{"compound": "low-density amorphous structure of InGaZnO4 at 5.24 grams per cubic centimetre", "system": "O atom (bonded to 2 In and 2 Zn; 2.68 Å from the defect) at an O vacancy holding one H (charge -1; as H on metal; the missing O was bonded to 1 In, 1 Ga and 1 Zn; nearest metals Ga at 1.8 Å, Zn at 2.1 Å, In at 2.3 Å, Zn at 2.9 Å and Zn at 3.2 Å)", "method": "HSE06 on r2SCAN geometries", "remark": "such values missed their lab check; a learned potential made the glass; it may ionize in a larger cell; metals trap two of the electrons, and in HSE06 such forms are almost never as stable as charge +1", "C_Q(¹⁷O) [MHz]": 2.50}
{"compound": "TiO2 in the rutile structure with Ti partially replaced by Ga and Ta (3 and 3, respectively, in 8 formula units)", "system": "one quasi-random cell, stress-free, space group Imm2", "method": "r2SCAN+rVV10", "remark": "not checked against measurements", "O-projected weight of the valence band edge": 0.99, "titanium character of the conduction-band-edge states": 0.63, "tantalum character of the conduction-band-edge states": 0.18, "gallium character of the conduction-band-edge states": 0.12, "oxygen character of the conduction-band-edge states": 0.07}
{"compound": "P on Si's site with added H near the interface of HfO2/SiO2 on Si0.75Ge0.25(001) strained to Si", "system": "3.1 Å into the Si0.75Ge0.25 from interface 1, the upper (001) face of Si0.75Ge0.25 against SiO2", "method": "HISS", "remark": "one site in one model; its depth differs with its charge; not checked against measurements", "Eb(H) at constant q = +1 (vs. free H atom, Eb > 0 means bound) [eV]": 0.69}
{"compound": "the reaction SiClOH* → SiOH* + Cl* on Mo/Si-terminated tetragonal MoSi2(110)", "method": "RPBE//rev-vdW-DF2", "remark": "not checked against measurements", "reaction energy relative to isolated adsorbed species, without coadsorbate interactions [eV]": -0.12}
{"compound": "alpha-Al2O3", "system": "complex of C at the O position and Ca at the Al position, charge +1, C1 symmetry", "method": "RPBE at r2SCAN's lattice", "C–O separation averaged over 2 neighbours of the defect's carbon atom (80-site supercell, single-k-point sampling) [Å]": 1.531}
{"compound": "an N dangling bond (backed by two Si) near the interface of SiO2 on Si3N4", "system": "4.4 Å into the amorphous Si3N4 from interface 1", "method": "TASK", "remark": "one site in one model; the glass itself may hold the carrier; the same calculation in HSE06 missed its lab check", "0/-1 trap level above the valence band edge of amorphous Si3N4 [eV]": 0.67}
{"compound": "Ir(C2H4)(CO)3(a) → Ir(CO)3(a) + C2H4(a) on the iridium (111) surface", "method": "rev-vdW-DF2", "remark": "this method missed its lab check; a ligand is bound by another atom than usual; an earlier saddle may be higher", "energy barrier for the surface reaction from the adsorbed initial state [eV]": 1.06}
{"compound": "gas-phase ion-pair formation e⁻ + Ta(NtBu)(NMe2)3 → Ta(NtBu)(NMe2)2⁺ + NMe2⁻ + e⁻", "method": "r2SCAN-D4//ωB97X-D3(BJ)", "remark": "not checked against measurements", "thermochemical reaction threshold ΔE(0 K) [eV]": 9.18}
{"compound": "bare C54-TiSi2(001)", "system": "reaction Si(nPr)(OMe)3 → Si(nPr)(OMe)2* + OMe* (Si(nPr)(OMe)3 = trimethoxy(propyl)silane), 1.57 nm² cell", "method": "r2SCAN+rVV10", "remark": "not checked against measurements; other bonds change too; the slab has a lower form", "ΔE_rxn (separated reactants → adsorbed products) [eV]": -2.15}
{"compound": "(0001) surface of β-Si3N4 with NH2 and NH coverages of 6.0 and 6.0 nm⁻²", "system": "Hf atom (in AlCl2H5HfN3; bonded to 3 N, and to 4 N of the surface) of the adsorbed product of the step Hf-N-H* + AlCl3 → Hf-N-AlCl2* + HCl (earlier: HfCl4 binds at N-H and loses Cl as HCl, then NH3 replaces the grafted group's Cl with NH2, releasing HCl (three times)), coverage 0.67 per nm²", "method": "r2SCAN+rVV10", "remark": "the product may have lower forms", "smallest bonded Hf–N distance [Å]": 2.01, "max. Hf-N bond distance [Å]": 2.35, "closest Hf–N contact distance to the surface [Å]": 2.17, "longest Hf–N bond length to the surface [Å]": 2.62, "Δz above the uppermost heavy atom of the adsorbate-free surface [Å]": 0.7}
{"compound": "reactant complex of the gas-phase oxidative addition Ru(tmm)(CO)2 + N2H4 → Ru(NH2)2(tmm)(CO)2", "system": "singlet; tmm: trimethylenemethane", "method": "ωB97M-V//ωB97X-D3(BJ)", "remark": "not checked against measurements", "ΔH(298 K) relative to separated reactants [kJ/mol]": -129.7}
{"compound": "the bcc Mo(110) / 1 atomic plane of hcp Ru(0001) / bcc Mo(110) junction", "system": "listed from the bottom up, matched at 14:15:14 surface cells, strained by up to 1.8%, each crystal's close-packed rows turned from the last one's by 11° then 11°", "method": "RPBE", "remark": "the same calculation in r2SCAN missed its lab check; an idealized interface; a layer is distorted or partly rebuilt", "work of adhesion Wad at the Ru/upper Mo interface [J/m²]": 4.16}
{"compound": "clean Co(0001)", "system": "Si atom (in Cl2Si; bonded to 2 Cl, and to 2 Co of the surface) of reacted SiH2Cl2 (split into Cl2Si (on Co) and 2 × H (on Co)), coverage 1.19 per nm²", "method": "RPBE ΔSCF on r2SCAN+rVV10 geometries", "remark": "not checked against measurements; other products may be lower", "chemical shift of the silicon 2p3/2 binding energy relative to Si with 2 H and 2 Cl neighbours in SiH2Cl2 vapour, with the surface's pre-adsorption work function added [eV]": -3.50}
{"compound": "N1 Zr1", "space_group": "Fm-3m, no. 225", "method": "r2SCAN", "remark": "not checked against measurements", "bulk Sharvin conductance per unit area in the [110] direction at 300 K [×10¹⁵ S/m²]": 1.13}
{"compound": "polar orthorhombic (Pca21) HfO2 with La on 6.25% of the cation sites and F on 3.12% of the anion sites", "system": "stress-free, one quasi-random Hf30La2O62F2 cell, uniform polarization reversal through the tetragonal structure", "method": "PBEsol", "remark": "the same calculation in r2SCAN+rVV10 missed its lab check; the tetragonal structure is distorted; real films switch at far lower fields", "ideal coercive field from the steepest point of the switching energy profile, forward [MV/cm]": 16.0, "theoretical intrinsic coercivity from the steepest slope of the polarization-reversal path, backward [MV/cm]": 14.3}
{"compound": "Ru(0001), with a quarter layer of O in hcp hollows (2×2)", "system": "butanethiol adsorbed, 1.01 nm² cell", "method": "transition-state theory on optB88-vdW//r2SCAN+rVV10", "remark": "not checked against measurements", "Arrhenius E_des for intact molecular desorption at 250 °C [eV]": 1.64, "log10 k_des (k_des in s⁻¹) for desorption of the intact molecule at 150 °C": -1.5, "log10 k_des (k_des in s⁻¹) for desorption of the intact molecule at 250 °C": 2.3, "log10 k_des (k_des in s⁻¹) for desorption of the intact molecule at 350 °C": 4.8, "log10 k_des (k_des in s⁻¹) for desorption of the intact molecule at 450 °C": 6.6}